DFT results

Ba2Cu4Zn3Ga (space group P-4m2) was studied in GGA-PBEsol, where its cell volume per atom equals 19.6 Å³/atom.
Within HSE, monoclinic Ba2SnTe3 (space group C2/c, no. 15) (at 1.5 GPa) is found to have a longest Sn bond length in the first coordination shell of 3.256 Å and a volume change of -4.492 %.